DFT results

With r2SCAN, we obtain for Ga-site-doped GaAs (F-43m) with 3.4×10²⁰ Ge atoms per cm³ (1.56% of that sublattice) (neutral dopants in a periodic supercell, undoped r2SCAN lattice parameters, without SOC) (remark: not checked against measurements) an energy of the conduction valley at L relative to the band edge (undoped host) of 0.410 eV and a change on doping in the energy of the conduction valley at L relative to the band edge of 0.081 eV.